Computed values

According to r2SCAN+rVV10, Sr3Pa2PuAs6 [C2/m] has an unsigned on-site spin magnetic moment (Pa, w/ SOC) of 0.27 μ_B, an unsigned on-site spin magnetic moment (Pu, w/ SOC) of 4.64 μ_B and a net spin magnetic moment including spin–orbit interaction of 5.58 μB per formula unit.

According to r2SCAN+rVV10, LiTl3U2Se6 [C2/m] has an unsigned on-site spin magnetic moment (U, w/ SOC) of 1.87 μ_B and a net spin magnetic moment including spin–orbit interaction of 3.77 μB per formula unit.

According to r²SCAN, FePd5Au4 [P4/mmm] has an unsigned on-site spin magnetic moment (Fe, w/ SOC) of 3.44 μ_B.

At the r²SCAN level, CrV2Te3Se [Cm] shows an unsigned on-site spin magnetic moment (Cr, w/ SOC) of 3.27 μ_B, an unsigned on-site spin magnetic moment (V, w/ SOC) of 2.25 μ_B, an unsigned on-site spin magnetic moment (Te, w/ SOC) of 0.15 μ_B and a net spin magnetic moment including spin–orbit interaction of 8.04 μB per formula unit.

According to r2SCAN+rVV10, Sc₃I₇Cl [Cm] has an unsigned on-site spin magnetic moment (Sc, w/ SOC) of 0.22 μ_B and a net spin magnetic moment including spin–orbit interaction of 1.00 μB per formula unit.

At the r2SCAN+rVV10 level, Zr2NbTe4 [C2/m] shows an unsigned on-site spin magnetic moment (Nb, w/ SOC) of 1.26 μ_B.

According to r²SCAN, Y₅In₂Bi [I4/mcm] has an unsigned on-site spin magnetic moment (Y, w/ SOC) of 0.20 μ_B and a net spin magnetic moment including spin–orbit interaction of 2.08 μB per formula unit.

At the r²SCAN level, FePd5Au2 [I4/mmm] shows an unsigned on-site spin magnetic moment (Fe, w/ SOC) of 3.59 μ_B and a net spin magnetic moment including spin–orbit interaction of 4.27 μB per formula unit.

According to r²SCAN, NbFeIrZn [F4̄3m] has an unsigned on-site spin magnetic moment (Fe, w/ SOC) of 2.60 μ_B and an unsigned on-site spin magnetic moment (Ir, w/ SOC) of 0.19 μ_B.

At the r2SCAN+U+rVV10 level, Mn₃SeI₇ [P3m1] shows an unsigned on-site spin magnetic moment (Mn, w/ SOC) of 4.28 μ_B, an unsigned on-site spin magnetic moment (Se, w/ SOC) of 0.35 μ_B and a net spin magnetic moment including spin–orbit interaction of 12.29 μB per formula unit.

At the r²SCAN level, W₆Co₆C [Fd3̄m] shows an unsigned on-site spin magnetic moment (Co, w/ SOC) of 1.64 μ_B and a net spin magnetic moment including spin–orbit interaction of 9.60 μB per formula unit.

According to r2SCAN+U, Ba₂AgPuO₆ [I4/m] has an unsigned on-site spin magnetic moment (Pu, w/ SOC) of 1.23 μ_B.

At the r²SCAN level, MoMnPt₂ [P4/mmm] shows an unsigned on-site spin magnetic moment (Mo, w/ SOC) of 0.90 μ_B and an unsigned on-site spin magnetic moment (Mn, w/ SOC) of 4.00 μ_B.

At the r²SCAN level, Ca3SnN [Pm-3m] shows an unsigned on-site spin magnetic moment (Sn, w/ SOC) of 0.09 μ_B and a net spin magnetic moment including spin–orbit interaction of 0.22 μB per formula unit.

At the r²SCAN level, FeRhPt₂ [I4/mmm] shows an unsigned on-site spin magnetic moment (Fe, w/ SOC) of 3.43 μ_B, an unsigned on-site spin magnetic moment (Rh, w/ SOC) of 0.92 μ_B, an unsigned on-site spin magnetic moment (Pt, w/ SOC) of 0.42 μ_B and a net spin magnetic moment including spin–orbit interaction of 4.98 μB per formula unit.

At the r²SCAN level, Ra3Am2O5Te [Pmmm] shows an unsigned on-site spin magnetic moment (Am, w/ SOC) of 4.98 μ_B.

At the r²SCAN level, FrAmNb₂O₇ [Pmc2₁] shows an unsigned on-site spin magnetic moment (Am, w/ SOC) of 5.22 μ_B and a net spin magnetic moment including spin–orbit interaction of 5.83 μB per formula unit.

At the r2SCAN+U+rVV10 level, Ni(UO2)2(PO4)2·12H2O [P-1] shows an unsigned on-site spin magnetic moment (Ni, w/ SOC) of 1.74 μ_B and a net spin magnetic moment including spin–orbit interaction of 2.00 μB per formula unit.

According to r²SCAN, Sr₂RhTeO₆ [C2/m] has an unsigned on-site spin magnetic moment (Rh, w/ SOC) of 0.62 μ_B.

At the r²SCAN level, NbCoIr₂ [Amm2] shows an unsigned on-site spin magnetic moment (Co, w/ SOC) of 1.51 μ_B.

According to r2SCAN+rVV10, Cs₅Am₂S₄ICl₈ [Immm] has an unsigned on-site spin magnetic moment (Am, w/ SOC) of 5.31 μ_B and an unsigned on-site spin magnetic moment (S, w/ SOC) of 0.15 μ_B.

At the r2SCAN+U+rVV10 level, NaWF₆ [P1̄] shows an unsigned on-site spin magnetic moment (W, w/ SOC) of 0.42 μ_B.

According to r²SCAN, Gd₂OsIrP₂O₂ [P4̄m2] has an unsigned on-site spin magnetic moment (Gd, w/ SOC) of 6.82 μ_B.

According to r²SCAN, V₂WMn [F4̄3m] has an unsigned on-site spin magnetic moment (W, w/ SOC) of 0.32 μ_B, an unsigned on-site spin magnetic moment (Mn, w/ SOC) of 1.49 μ_B and a net spin magnetic moment including spin–orbit interaction of 0.68 μB per formula unit.

According to r2SCAN+U, Rb₄U₃NpO₁₂ [I4/mmm] has an unsigned on-site spin magnetic moment (U, w/ SOC) of 0.85 μ_B and an unsigned on-site spin magnetic moment (Np, w/ SOC) of 1.68 μ_B.

According to r²SCAN, half-Heusler copper manganese antimonide has an unsigned on-site spin magnetic moment (Mn, w/ SOC) of 4.20 μ_B.

According to r²SCAN, Ni₃Rh₃Pt [R3̄] has an unsigned on-site spin magnetic moment (Ni, w/ SOC) of 0.95 μ_B, an unsigned on-site spin magnetic moment (Rh, w/ SOC) of 0.73 μ_B, an unsigned on-site spin magnetic moment (Pt, w/ SOC) of 0.35 μ_B and a net spin magnetic moment including spin–orbit interaction of 5.10 μB per formula unit.

At the r2SCAN+U level, TiTa2O6 [C2/m] shows an unsigned on-site spin magnetic moment (Ti, w/ SOC) of 0.65 μ_B.

At the r2SCAN+U+rVV10 level, CsTiSn₂Cl₈ [P1̄] shows an unsigned on-site spin magnetic moment (Ti, w/ SOC) of 0.81 μ_B and a net spin magnetic moment including spin–orbit interaction of 1.00 μB per formula unit.

At the r2SCAN+U level, Ni₂MnSbO₆ [P1] shows an unsigned on-site spin magnetic moment (Ni, w/ SOC) of 1.67 μ_B, an unsigned on-site spin magnetic moment (Mn, w/ SOC) of 3.37 μ_B and a net spin magnetic moment including spin–orbit interaction of 4.00 μB per formula unit.

At the r²SCAN level, FeNiPt3 [C2/c] shows an unsigned on-site spin magnetic moment (Fe, w/ SOC) of 3.40 μ_B, an unsigned on-site spin magnetic moment (Ni, w/ SOC) of 0.91 μ_B, an unsigned on-site spin magnetic moment (Pt, w/ SOC) of 0.35 μ_B and a net spin magnetic moment including spin–orbit interaction of 5.14 μB per formula unit.

According to r2SCAN+U, La₆PuO₁₂ [R3̄] has an unsigned on-site spin magnetic moment (Pu, w/ SOC) of 1.98 μ_B and a net spin magnetic moment including spin–orbit interaction of 1.88 μB per formula unit.